Calculated properties

- trimanganese silicide (space group Fm-3m): HSEsol DOS within ~0.4 eV of EF 0.303 states/eV per atom, electron spin polarization in an energy window around EF -95.11 %, maximum atom-resolved spin moment 1.064 μ_B [observed: ordered moment = 2 μB (Heusler type, for Mn, Mn I site, approximate)]
- ordered SnSe1.5Te0.5 (space group Pm): rVV10 (remark: doubtful: it relaxed to a cell whose proportions differ from the given one's by over 8%) DOS within ~0.4 eV of EF 0.423 states/eV per atom
- Ti2SiWC4 (space group Cm): DFT-PBEsol DOS within ~0.4 eV of EF 0.298 states/eV per atom
- TaPd6Te (space group P4/mmm), Pd_Te (q = 0), 32 atoms per supercell: optB88-vdW DOS within ~0.4 eV of EF 0.516 states/eV per atom
- ScBiRu2O6 (space group R3), Vac_O (q = 0) (3-fold site), 30 atoms per supercell: DFT (LDA) (remark: doubtful: the average over energy may be far from the value at the Fermi level itself, and can even change the other way) DOS within ~0.4 eV of EF 0.688 states/eV per atom
- WTlOBr4 (space group P-1): optB88-vdW DOS within ~0.4 eV of EF 0.582 states/eV per atom
- ZnAu11Ga9Sb9 (space group P31m): r2SCAN+D4+SOC DOS within ~0.4 eV of EF 0.349 states/eV per atom
- L12 PdCu3, Sn_Pd, 1/8 substitution: DFT-PBEsol DOS within ~0.4 eV of EF 0.297 states/eV per atom
- Mg3RhAg2 (space group P4/mmm), In_Mg (13-fold site), 1/12 substitution: DFT-PBEsol DOS within ~0.4 eV of EF 0.295 states/eV per atom
- beta-wolfram, Ti_W (14-fold site), dopant: Ti, 6.25%: DFT-HSE06 DOS within ~0.4 eV of EF 0.428 states/eV per atom
- TaRh7 (space group Fm-3m): OFR2 DOS within ~0.4 eV of EF 1.044 states/eV per atom
- Ru3CuAl6 (space group Amm2), neutral Al vacancy (site 2 of 6), 30-atom cell: DFT-r2SCAN DOS within ~0.4 eV of EF 0.335 states/eV per atom
- Ru5Sn7 (space group I4mm), In substituting for Sn (site 3 of 3), 1 in 21: r2SCAN+SOC DOS within ~0.4 eV of EF 0.658 states/eV per atom
- PdCuSn4 (space group Fmmm), Cd_Cu, 1/4 substitution: BLYP DOS within ~0.4 eV of EF 0.411 states/eV per atom
- Y2Pt6P (space group C2/m), S_P, dopant: S, 25%: TM DOS within ~0.4 eV of EF 0.405 states/eV per atom
- PtCoO2 (space group R-3m), Ag_Pt, 1/7 substitution: WC (remark: doubtful: the average over energy may be far from the value at the Fermi level itself, and can even change the other way) DOS within ~0.4 eV of EF 0.310 states/eV per atom